Computed values

formula & symmetry & functional & ΔEf [eV/atom] \\
\hline
Al2SeS2 & I41md & r²SCAN+rVV10 & -1.16 \\
AuPt4Y4Sr & Cmcm, #63 & r²SCAN+rVV10 & -1.17 \\